Ca₂Pd₃Sb₄ (space group I4/mmm), neutral Sb monovacancy (VSb) (next to 2 Pd), supercell size: 36 atoms by r²SCAN+SOC → density of states within about 0.4 eV of the Fermi level 0.399 states/eV per atom